First-principles data

We ran r²SCAN on an O atom (bonded to 1 Ga and 2 Zn at 1.83 to 1.91 Å) in low-density amorphous InGaZnO4 (5.53 g/cm³) (melt-quench model no. 3, without defects) (remark: such values missed their lab check; a learned potential made the glass) and found that its quadrupole coupling C_Q of ¹⁷O is 4.63 MHz and its field-gradient asymmetry η is 0.72.
When H⁺ dissociation from aqueous [TeOF(OH)4]⁻ to form [TeO2F(OH)3]²⁻ is calculated with PBE0-D3(BJ)/SMD//B3LYP-D4 with 12 explicit outer waters (remark: the same calculation in ωB97M-V/SMD missed its lab check; the method's mean absolute error on like measurements is 2.2 log units), the pKa at 25 °C is 7.4.
We ran DD-r2SCAN on S on O's site in monoclinic HfO2 in P21/c (on the O site with 3 Hf neighbours at a mean 2.08 Å, net spin 0 μB at charge 0 and 1 μB at charge -1) (remark: such values missed their lab check) and found that its relaxation energy (charge 0, from the geometry of charge -1) is 0.99 eV, its Huang Rhys factor (charge 0, from the geometry of charge -1) is 26, its effective phonon energy (charge 0, along the 0/-1 configuration coordinate) is 31 meV and its effective phonon energy (charge -1, along the 0/-1 configuration coordinate) is 27 meV.
When an O atom (bonded to 4 In at 2.08 to 2.28 Å) in a-InZnO (In:Zn = 2:1) (melt-quench model no. 2, without defects) is calculated with r2SCAN with semicore states (remark: such values missed their lab check; a learned potential made the glass), the quadrupole coupling C_Q of ¹⁷O is 3.07 MHz.
We ran HSE06 on a chlorine interstitial (Cl_i) in cubic boron nitride (chemical potentials referenced to the elemental phases) (remark: a lower state may be missing; not converged with the cell's size; not checked against measurements) and found that its formation energy with Fermi level at valence band top (charge -1) is 23.15 eV.
We ran LAK + Landauer transport on the CsCl-type RuAl Σ75 (3 -4 0)/(2 -11 10) asymmetric grain boundary (52.2°) decorated with C interstitials (number 65 of 125 candidate sites, most stable first, ranked by a machine-learned force field, solute areal density 0.75 nm⁻²) (remark: the same calculation in r2SCAN missed its lab check on pure metals' clean boundaries) and found that its specific resistance added to the clean boundary's is 0.099 fΩ m², its specific resistance is 1.51 fΩ m², its mean electron reflection probability (incident from the (3 -4 0) grain) is 67.1 %, its mean electron reflection probability (incident from the (2 -11 10) grain) is 67.3 % and its Landauer conductance per area is 0.4446 ×10¹⁵ S/m².
We ran RPBE//rev-vdW-DF2 on the reaction Ru(PhEt)(chd)* → Ru(cyclo[CH2CHCHCHCHCH])(PhEt)* + H* on Ru(0001) precovered with 5.0 O per nm² (1.59 nm² cell, PhEt: ethylbenzene, chd: 1,3-cyclohexadiene) and found that its energy of the transition state less that on the clean surface, both relative to the gas is 0.73 eV.
We ran optB86b-vdW on r2SCAN geometries on osmium vacancy (V_Os) diffusion in osmium in P63/mmc, #194 (self-diffusion) (remark: not checked against measurements) and found that its migration barrier (within the (001) plane) is 3.09 eV and its upper bound on the migration barrier (in all three dimensions) is 3.24 eV.
When GaI⁺ formation from gaseous GaOI⁺ by neutral loss of O is calculated with ωB97M-V//ωB97X-D3(BJ) (remark: not checked against measurements), the dissociation energy at 0 K is 2.61 eV.
When Se on Si's site in diamond cubic Si in Fd-3m (net spin 0 μB at charge +2 and 1 μB at charge +1) is calculated with HISS (remark: such values missed their lab check), the vertical emission energy if radiative (electron capture at charge +2) is 0.59 eV, the vertical photoionization energy (electron release from charge +1) is 0.65 eV, the vertical emission energy if radiative (hole capture at charge +1) is 0.77 eV and the vertical photoionization energy (hole release from charge +2) is 0.83 eV.
When wz-AlN with a cation-site Sc concentration of 41.7% ((0001) film, +1% biaxial strain, one Al28Sc20N48 SQS, single-domain) is calculated with PBEsol (remark: not checked against measurements; functionals disagree widely), the piezoelectric constant d33,f of a clamped film (along its normal) is 32.33 pm/V.
We ran PBE0-D3(BJ)/SMD//B3LYP-D4 on the splitting of Si(OSiH3)F2-OSiH3 (model cluster for SiO2) at its Si–O bond by the OH⁻ anion together with the N(CH3)4⁺ cation in aqueous medium (3 additional explicit water molecules, 1 M preassociated etchant, associative pathway) (remark: this method missed its lab check) and found that its Gibbs energy of the reactant complex relative to the separated reactants (25 °C) is 28.7 kJ/mol, its Gibbs energy of the first transition state relative to the separated reactants (Si-O forms and H transfer, 25 °C) is 38.6 kJ/mol, its Gibbs energy of the intermediate relative to the separated reactants (adduct, 25 °C) is -49.3 kJ/mol, its Gibbs energy of the second transition state relative to the separated reactants (Si-O breaks, 25 °C) is 8.8 kJ/mol and its Gibbs energy of the product complex relative to the separated reactants (25 °C) is -43.9 kJ/mol.
When the perovskite phase of LaScO3 ((111) epitaxial film at a biaxial misfit strain of 0%, P21/c phase) is calculated with LDA (remark: not checked against measurements; functionals give different space groups), the strain energy relative to the stress-free cell is 3.4 meV per formula unit and the mean in-plane stress (positive if tensile) is 1.1 GPa.
When the reaction [Ce(HSO4)(H2O)7]²⁺ ⇌ [Ce(SO4)(H2O)7]⁺ + H⁺ in aqueous solution (ligand, in any protonation state: sulfate) is calculated with r2SCAN-D4/SMD//B3LYP-D4 with no outer waters and a literature proton hydration energy (remark: the same calculation in ωB97M-V/SMD missed its lab check; the method's mean absolute error on like measurements is 4.0 log units; Ce's f orbital was held fixed, which can move it by several kJ/mol), the pKa at 25 °C is -3.0.
We ran r2SCAN+rVV10 on t-phase HfO2 (P42/nmc) with 12.5% B (cation-site basis) and 3.12% compensating O vacancies (O-site basis) (no applied stress, one SQS realization with cell contents Hf28B4O62) (remark: this method missed its lab check; the tetragonal cell is distorted, and is tetragonal only on average) and found that its energy relative to the polar Pca21 phase is 68.1 meV per formula unit.
We ran harmonic transition-state theory on optB88-vdW//rev-vdW-DF2 on decomposition of adsorbed IrCl(CO) to adsorbed IrCl and adsorbed CO on Al/Ir-terminated IrAl(110) (remark: the same calculation in rev-vdW-DF2 missed its lab check on barriers) and found that its log10 of the forward rate constant in s⁻¹ (200 °C) is 2.0, its log10 of the forward rate constant in s⁻¹ (300 °C) is 3.8, its log10 of the forward rate constant in s⁻¹ (400 °C) is 5.2 and its log10 of the backward rate constant in s⁻¹ (300 °C, per site at unit coverages) is 3.3.
When the gas-phase dissociative electron attachment e⁻ + BCl(NMe2)2 → B(NMe2)2⁻ + Cl is calculated with B2GP-PLYP-D3(BJ)//ωB97X-D3(BJ) (remark: not checked against measurements), the thermochemical threshold energy at 0 K is 5.33 eV.
When the reaction Hf(OtBu)4 → C16H35HfO4* + H* (by C-H scission; Hf(OtBu)4 = tetrakis(tert-butoxo)hafnium) at a full inhibitor layer of butanethiol (bound by BuSH → C4H9S* + ½ H2; 6.1 per nm²), less one molecule per cell, on bare Cu(111) slab (lateral cell area 1.48 nm², under 10 Pa of gas) is calculated with transition-state theory on r2SCAN+rVV10 (remark: not checked against measurements; a surface atom is drawn up, over an unknown barrier; an unconfirmed saddle; with estimated vibrations), the Arrhenius activation energy of the reaction from the adsorbed state (250 °C) is 2.46 eV, the log10 of the prefactor of the reaction from the adsorbed state in s⁻¹ (250 °C) is 11.6, the log10 of the rate constant of the reaction from the adsorbed state in s⁻¹ (250 °C) is -12.1, the log10 of the reverse rate constant in s⁻¹ (250 °C) is 7.1 and the log10 of the reaction probability per collision (250 °C) is -25.6.
We ran a mean-field microkinetic model on optB88-vdW//rev-vdW-DF2 (worse than guessing on published processes) on thermal ALD of Ni2Si on Ni-terminated δ-Ni2Si(100) (axes b < a < c) from Ni(tmeda)Cl2, then SiCl4, then H2 (doses: 10 Pa for 2 s then 100 Pa for 10 s then 100 Pa for 10 s, with 5 s purges, tmeda: tetramethylethylenediamine) (remark: this model missed its lab check; growth from the precursor alone may be false; the model has no sink for the precursor's carbon, so any that stays limits growth; self-limited growth) and found that its net Ni growth per cycle (200 °C) is 4.2 atoms/nm² and its net Si growth per cycle (200 °C) is 1.6 atoms/nm².
We ran transition-state theory on rev-vdW-DF2//r2SCAN+rVV10 on the etch step (*O)3SiF + H2O(g) → (*O)2SiF(OH) + *OH (H2O breaking the Si-O back bond) on α-cristobalite SiO2(101) with 4.9 F per nm² (1.63 nm² cell) (remark: r2SCAN+rVV10 missed its lab check on barriers) and found that its log10 of the rate of crossing the barrier in s⁻¹ (from the gas at 1 Torr, per free site, 25 °C) is -12.9, its log10 of the rate of crossing the barrier in s⁻¹ (from the gas at 1 Torr, per free site, 250 °C) is -6.5, its log10 of the rate of crossing the barrier in s⁻¹ (from the gas at 1 Torr, per free site, 600 °C) is -2.9, its log10 of the rate constant of crossing the barrier in s⁻¹ (from the adsorbed state, 25 °C) is -7.4 and its log10 of the rate constant of crossing the barrier in s⁻¹ (from the adsorbed state, 250 °C) is 0.5.
When non-polar orthorhombic (Pbcn) HfO2 with La on 3.12% of the cation sites and F on 1.56% of the anion sites (stress-free, one quasi-random Hf31LaO63F cell) is calculated with r2SCAN+rVV10, the volume per cation site is 36.80 Å³.
We ran rev-vdW-DF2 on the reaction Al(CH3)3Br* → Al(CH3)3* + Br* on Al/Sc-terminated Al3Sc(111) and found that its Al-Br distance in the transition state (breaking bond) is 3.43 Å, its magnitude of the transition state's imaginary frequency (rigid slab) is 37 cm-1, its net Bader charge on the adsorbate in the transition state is -0.84 e and its zero-point correction to the forward barrier is -0.01 eV.
We ran scalar-relativistic PBE0 on a single gas-phase pair of neutral K and V atoms (zero of energy at infinitely separated atoms, lowest electronic state obtained) (remark: not checked against measurements) and found that its interaction energy (0.2 Å apart) is 8400.9 eV, its interaction energy (0.25 Å apart) is 5322.8 eV, its interaction energy (0.3 Å apart) is 3494.4 eV, its interaction energy (0.35 Å apart) is 2384.0 eV, its interaction energy (0.4 Å apart) is 1669.7 eV and its interaction energy (0.45 Å apart) is 1202.9 eV.
We ran HSE06-D3//r2SCAN+rVV10 on HfCl4 on SH/H-terminated Ge(100)-(2×1), one of each per dimer, with the SH groups all on one side of the dimer row (coverage 0.78 × 10¹⁴ cm⁻², molecular state) (remark: not checked against measurements) and found that its adsorption energy (negative if bound) is -1.11 eV.
We ran HISS on interstitial hydrogen in amorphous gallium zinc oxide (Ga:Zn = 5:1) (average over sites, Fermi energy at the conduction band bottom, with respect to ½H2) (remark: a learned potential made the glass; not checked against measurements; some of its traps are shallow in r2SCAN, and may ionise in a larger cell) and found that its formation energy (charge -1) is 0.07 eV.
We ran r2SCAN+rVV10//rev-vdW-DF2 on the conversion of adsorbed HCOOH and adsorbed oxygen into adsorbed HCOO and adsorbed OH on Mo(321) (remark: the same calculation in rev-vdW-DF2 missed its lab check) and found that its activation barrier from the separately adsorbed reactants is 0.24 eV.
When the (111) ESF in boron monophosphide in F-43m, #216 is calculated with PBEsol on r2SCAN geometries, the step in an electron's potential energy across the fault (going towards the cation face) is -0.097 eV.
We ran ωB97M-V//ωB97X-D3(BJ) on the gas-phase dissociative electron attachment e⁻ + ZnEt(tBu) → Zn(tBu)⁻ + C2H5 (remark: not checked against measurements) and found that its thermochemical threshold energy at 0 K is 1.81 eV.
We ran rev-vdW-DF2 on the TS for inward diffusion of C at W(110) (C areal density 1.8 nm⁻², path endpoints: lowest-energy sites on the surface and up to 2.15 Å below it) and found that its largest displacement of a host atom is 0.44 Å and its strain energy of the host lattice is 1.67 eV.
When wz-GaN with a cation-site Sc concentration of 8.33% (-3% biaxially strained (0001) film, disorder represented by a single Ga44Sc4N48 SQS, concerted polarization flip through the flat-layered hexagonal structure) is calculated with LDA, the spontaneous polarization (half the charge switched along c) is 146.4 μC/cm².
When an In atom (bonded to 6 O; 3.65 Å from the defect) at interstitial H (charge +1; as a hydroxyl; nearest metals Zn at 2.4 Å, In at 2.7 Å, Ga at 2.8 Å, In at 2.8 Å and Zn at 3.0 Å) in amorphous In-Ga-Zn oxide (In:Ga:Zn = 5:1:3) is calculated with r²SCAN (remark: such values missed their lab check, which had only other elements; a learned potential made the glass), the quadrupole coupling C_Q of ¹¹⁵In is -166 MHz and the field-gradient asymmetry η is 0.79.
When wurtzite AlN with Mg on 16.7% of the cation sites and Ta on 8.33% of the cation sites ((0001) film at -2% biaxial strain, one quasi-random Al36Mg8Ta4N48 cell) is calculated with LDA (remark: not checked against measurements), the longitudinal sound speed along c at open circuit is 9.17 km/s.